{"formula": "NiCp adsorbed on Al/Ni-terminated NiAl(110) precovered with 1.8 Ni(Cp) per nm²", "case": "cell cross-section 1.64 nm^2", "xc": "optB88-vdW//rev-vdW-DF2", "remark": "the same calculation in rev-vdW-DF2 missed its lab check on clean surfaces; the clean surface's cell may differ in width", "weakening of adsorption relative to the clean surface (positive if weaker) [eV]": 0.05}
{"formula": "CH₃ on Mo(110) at an initial Cp coverage of 2.3 nm⁻²", "case": "cell cross-section 1.75 nm^2", "xc": "optB88-vdW//rev-vdW-DF2", "remark": "the same calculation in rev-vdW-DF2 missed its lab check on clean surfaces; the clean surface's cell may differ in width", "weakening of adsorption relative to the clean surface (positive if weaker) [eV]": 0.00}
{"formula": "Rh(CH2CHCHCH2)Cp adsorbed on Rh(211) precovered with 11.2 H per nm²", "case": "cell cross-section 1.78 nm^2", "xc": "r2SCAN+rVV10//rev-vdW-DF2", "remark": "the same calculation in rev-vdW-DF2 missed its lab check on clean surfaces; the slab's lower magnetic state isn't used; it binds differently on the clean surface", "weakening of adsorption relative to the clean surface (positive if weaker) [eV]": 0.92}
{"formula": "(CH3)2NNH2 adsorbed on Ru(0001) precovered with 1.3 dmbd per nm²", "case": "1.59 nm² cell, dmbd: 2,3-dimethylbutadiene", "xc": "RPBE//rev-vdW-DF2", "remark": "the same calculation in rev-vdW-DF2 missed its lab check on clean surfaces; the clean surface's cell may differ in width", "weakening of adsorption relative to the clean surface (positive if weaker) [eV]": 0.36}
{"formula": "H2 adsorbed on Al-terminated θ-CuAl2(001) precovered with 2.7 (Cp) per nm²", "case": "cell cross-section 1.83 nm^2", "xc": "r2SCAN+rVV10//rev-vdW-DF2", "remark": "the same calculation in rev-vdW-DF2 missed its lab check on clean surfaces; the clean surface's cell may differ in width", "weakening of adsorption relative to the clean surface (positive if weaker) [eV]": -0.01}
{"formula": "MoF on Si-terminated tetragonal MoSi₂(112) in the presence of preadsorbed fluorine (12.1 × 10¹⁴ atoms/cm²)", "case": "cell cross-section 1.24 nm^2", "xc": "rev-vdW-DF2", "remark": "this method missed its lab check on clean surfaces; the surface itself rearranges; an adsorbed state may be short-lived; may include a further rebuilding of the surface", "weakening of adsorption relative to the clean surface (positive if weaker) [eV]": 0.78}
{"formula": "Zn(C₂H₅)₂ adsorbed on Ir(111) already carrying 15.5 Zn adatoms per square nanometre", "case": "cell cross-section 1.03 nm^2", "xc": "optB88-vdW//rev-vdW-DF2", "remark": "the same calculation in rev-vdW-DF2 missed its lab check on clean surfaces; an adsorbed state may be short-lived; it may split as it lands", "weakening of adsorption relative to the clean surface (positive if weaker) [eV]": 1.24}